With r2SCAN+rVV10, we obtain for a C atom (bonded to 2 C and N) of intact adsorbed aniline on bare Si(111), with adatoms and rest atoms (2×2) (0.65 nm⁻² coverage) (remark: the real surface's full reconstruction is left out) a shortest bond length C-C of 1.36 Å, a longest bond length C-C of 1.49 Å, a bond length C-N of 1.38 Å and a height above the adsorbate-free surface's top heavy atom of 1.8 Å.
Calculations on a C atom (in a molecule with no bond to the surface; bonded to 4 C) of intact adsorbed dicobalt hexacarbonyl tert-butylacetylene on (0001) surface of β-Si3N4 with NH2 and NH coverages of 6.0 and 6.0 nm⁻² (0.67 nm⁻² coverage) with r2SCAN+rVV10 yield a shortest bond length C-C of 1.50 Å, a longest bond length C-C of 1.54 Å and a height above the adsorbate-free surface's top heavy atom of 3.8 Å.
Calculations on a C atom (in C7H9Mn; bonded to 3 C and Mn) of the adsorbed product of the step O-H* + Mn(EtCp)2 → O-Mn(EtCp)* + EtCpH on α-cristobalite SiO2(101) with 4.9 single silanols per nm² (coverage 0.61 per nm²) with r2SCAN+rVV10 (remark: the product may have lower forms) yield a shortest bond length C-C of 1.42 Å, a longest bond length C-C of 1.50 Å, a bond length C-Mn of 2.42 Å and a height above the adsorbate-free surface's top heavy atom of 2.4 Å.
Calculations on a C atom (bonded to 3 C; 3.0 Å above the adsorbate-free surface's top heavy atom) of intact adsorbed Mg(EtCp)2 on hydroxyl-covered (0001) face of alpha-Al2O3 bearing 15.3 bridged OH groups per square nanometre (0.73 nm⁻² coverage) with r2SCAN+rVV10 (remark: partly dissociated, with a bond stretched by over 18%) yield a shortest bond length C-C of 1.40 Å and a longest bond length C-C of 1.50 Å.
With r2SCAN+rVV10, we obtain for a C atom (in C9H15Pt; bonded to 3 C and Pt) of the adsorbed product of the step Pt(MeCp)Me3 → C9H15Pt* + H* (Pt(MeCp)Me3 dissociates at a C-H bond of the ring's methyl) on Pt(111), with a quarter layer of O in fcc hollows (2×2) (coverage 0.94 per nm²) (remark: the program warned about the relaxation's electronic state; the product may have lower forms) a shortest bond length C-C of 1.42 Å, a longest bond length C-C of 1.48 Å, a bond length C-Pt of 2.39 Å and a height above the adsorbate-free surface's top heavy atom of 1.3 Å.
With r2SCAN+rVV10, we obtain for a C atom (bonded to 4 C; one of 2 alike) of intact adsorbed 2,2,6,6-tetramethyl-3,5-heptanedione (enol) on hydroxylated (-111) surface of monoclinic HfO2 with 2.3 terminal and 2.3 bridging OH groups per nm² (0.57 nm⁻² coverage) (remark: at best metastable, as a reacted form is lower) a shortest bond length C-C of 1.52 Å, a longest bond length C-C of 1.54 Å and a height above the adsorbate-free surface's top heavy atom of 2.6 Å.